First-principles data

orthorhombic Nb2Ti2CN2 in Imm2; DFT-PBEsol; formation energy: -1.23 eV/atom
hexagonal TiAgAl2 in P-6m2; PET-OMAD-S (machine-learned potential); formation energy: -0.22 eV/atom
monoclinic BaCaSn2Te4 in P2/m; DFT-PBEsol; formation energy: -0.94 eV/atom
Ba4AsP11 in P1; PET-OMat-S (machine-learned potential); formation energy: -0.65 eV/atom
Cs2KNaOI2 in Immm; DFT-PBEsol; formation energy: -1.43 eV/atom
cubic HfRh2Cu in Fm-3m; r²SCAN-L; formation energy: -0.61 eV/atom
orthorhombic Sc2AlN3 in Cmcm; DFT-r2SCAN; formation energy: -1.82 eV/atom
monoclinic Sr2CaNi3Si6 in C2/m; DFT-r2SCAN; formation energy: -0.58 eV/atom
rhombohedral Pb3CdSe3Te in R3m; DFT-r2SCAN; formation energy: -0.61 eV/atom
rhombohedral TiTaMo2O6 in R3; DFT-PBEsol; formation energy: -2.14 eV/atom
RbAuS in Cmcm; vdW-DF3-opt2; formation energy: -0.82 eV/atom
Sr4Te2BrCl3 in Cm; optB88-vdW; formation energy: -2.38 eV/atom
orthorhombic Ti2WAl5 in Pmm2; r²SCAN+rVV10; formation energy: -0.30 eV/atom
Zn2LaSi2 in P4/mmm; DFT-PBEsol; formation energy: -0.44 eV/atom
Y2Ti2GeSi in P4mm; DFT-PBEsol; formation energy: -0.74 eV/atom
tetragonal ordered CuGa0.5In1.5 in P-4m2; DFT-PBEsol; formation energy: -0.02 eV/atom
monoclinic AlSn2GeC3N in Pm; PET-OMat-S (machine-learned potential); formation energy: 0.25 eV/atom
hexagonal ZrNi6P4 in P-6m2; TPSS (remark: doubtful: it includes the strain energy of another functional's geometry); formation energy: -0.65 eV/atom
LuGa2AlO6 in R-3; MACE-MPA-0 (machine-learned potential); formation energy: -2.65 eV/atom
rhombohedral NaScBi2O6 in R3; N12 (remark: doubtful: it includes the strain energy of another functional's geometry); formation energy: -1.75 eV/atom
KNaIn2IBr3 in Pm; PET-OMAD-S (machine-learned potential); formation energy: -1.14 eV/atom
cubic Ca2CdSi in Fm-3m; DFT-HSE06; formation energy: -0.33 eV/atom
tetragonal ordered AlAs0.25Sb0.75 in P-4m2; DFT-PBEsol; formation energy: -0.17 eV/atom
NbNiCu in I4mm; MACE-MPA-0 (machine-learned potential); formation energy: -0.08 eV/atom
monoclinic CaTlInCl4 in Cm; r²SCAN+rVV10+SOC; formation energy: -1.79 eV/atom
tetragonal Zr2TiCu in P4/mmm; DFT (LDA); formation energy: -0.08 eV/atom
rhombohedral ordered Ta0.5Nb0.5C in R3m; DFT-PBEsol; formation energy: -0.60 eV/atom
Hg3Zn3S4Te2 in Cm; PET-OMat-S (machine-learned potential); formation energy: -0.35 eV/atom
rhombohedral ZnHfS3 in R-3c; DFT-HSE06; formation energy: -1.26 eV/atom
tetragonal HfCuAl in P4/nmm; optPBE-vdW; formation energy: -0.26 eV/atom
hexagonal BaLiSi in P6_3/mmc; r²SCAN+SOC; formation energy: -0.22 eV/atom
tetragonal Zr2NiZn in P4/mmm; TPSS; formation energy: -0.30 eV/atom